Simulation summary

HSE06 on r²SCAN geometries gives an O atom (bonded to 1 Ga and 3 Zn at 1.81 to 2.19 Å) in a-InGaZnO₄ (quenched structure 1, no defects) (remark: such values missed their lab check; a learned potential made the glass) an electric quadrupole coupling constant C_Q of the O-17 nucleus of -3.53 MHz.